{"compound": "Ga2PbTe4", "space_group": "Cccm", "method": "HSE", "computed minimum direct band gap [eV]": 1.43}
{"compound": "Sc3SiTe2", "space_group": "P-3m1", "method": "r²SCAN, for the best-conducting or the mean polarisation", "remark": "above a zero of ε1 at 0.84 eV that is too damped to count", "first plasmon energy E_p (best-conducting or mean polarisation) [eV]": 16.39}
{"compound": "CdCaGe", "space_group": "P-62m", "method": "r²SCAN", "remark": "only rough, in a semimetal", "E_p,mid/E_p,max of the three principal plasma energies": 0.73}
{"compound": "Sn2Ba3", "space_group": "P43212", "method": "AMSET without the carriers' screening of phonons (r²SCAN's bands fitted to HSE06's, with spin-orbit coupling)", "AMSET-calculated hole mobility μ_h at 900 K [cm²/(V s)]": 2, "AMSET-calculated p-type power factor maximized over carrier concentration at 900 K [μW/(cm K²)]": 5.2, "p-type Seebeck coefficient S (10¹⁹ cm⁻³, 900 K, AMSET) [μV K⁻¹]": 102, "peak p-type ZT at 900 K with an assumed lattice thermal conductivity": 0.42, "second-best-axis μ_p at 900 K computed with AMSET [cm²/(V s)]": 2, "intrinsic hole–polar-phonon scattering rate at 900 K [per ps]": 186.8}
{"compound": "FeSbSe", "space_group": "P21/c", "method": "r²SCAN+rVV10", "V/N [Å³ per atom]": 18}
{"compound": "Zn3RuSc2(10-10) surface", "space_group": "P63/mmc", "method": "r²SCAN", "surface energy γ [J m⁻²]": 1.4}
{"compound": "Cu2Zn3P4O16", "space_group": "P1", "method": "r²SCAN+U", "remark": "the magnetic order is undecided", "maximum atomic magnetic moment μ_max [μB]": 0.30, "magnetisation μ_0M [T]": 0.00, "energy by which FM order is favored over the best competing order [meV per magnetic atom]": 0.0}
{"compound": "Mg3BN3 (magnesium boron nitride)", "space_group": "P63cm", "system": "(11-20) facet", "method": "r²SCAN", "ionization potential [eV]": 3.7}
{"compound": "Pb2SeI2", "space_group": "R-3m", "method": "HSE", "NMOS DIBL [mV/V]": 120, "longitudinal electron mobility μ_n in the channel [cm²/(V s)]": 102, "polar optical phonon scattering rate of channel electrons [per ps]": 117.0, "NMOS subthreshold slope [mV per decade]": 78}
{"compound": "Co6Mn5As(001) surface", "space_group": "Cmmm", "method": "r²SCAN", "surface energy γ [J m⁻²]": 2.0}
{"compound": "BaLi2GeO4", "space_group": "I-42m", "method": "HSE", "computed minimum direct band gap [eV]": 5.73, "computed electronic band gap E_g with SOC included [eV]": 5.64, "ρ [g/cm3]": 4.61, "energy relative to competing phases [meV per atom]": 34}
{"compound": "DyNaO2", "space_group": "C2/c", "method": "r²SCAN", "bulk modulus B [GPa]": 104}
{"compound": "CuTi4O2(10-14) surface", "space_group": "R-3m", "method": "r²SCAN", "surface energy γ [J m⁻²]": 1.8}
{"compound": "TiMoN2", "space_group": "Pmmn", "method": "r²SCAN", "r2SCAN square-wire resistivity ρ (w = 8 nm, T = 300 K, any SOC correction included) [micro-ohm cm]": 60.4, "r2SCAN Drude scattering time τ of electrons at room temperature, including any SOC correction [fs]": 34.5, "r2SCAN Ziman electron-phonon resistivity at 77 K, SOC-corrected where applicable [micro-ohm cm]": 1.58, "ω_p (r2SCAN + SOC correction, if any) [eV]": 2.30, "(1/ρ)(dρ/dT) of the phonon-limited resistivity at room temperature in r2SCAN with any SOC correction [% per K]": 0.474, "resistivity anisotropy ρ_max/ρ_min (r2SCAN, with any spin-orbit correction)": 1.33}
{"compound": "fluorite-type radium fluoride", "method": "HSE", "computed minimum direct band gap [eV]": 8.08, "computed electronic band gap E_g with SOC included [eV]": 7.60}
{"compound": "Al4CdSb4S", "space_group": "I-4", "system": "temperature: 300", "method": "derived from AMSET without the carriers' screening of phonons (r²SCAN's bands fitted to HSE06's, with spin-orbit coupling), and from the phonons' Boltzmann equation (r²SCAN+rVV10)", "figure of merit zT at 600 K and optimal hole doping, with κ_l scaled from its 300 K value": 0.386}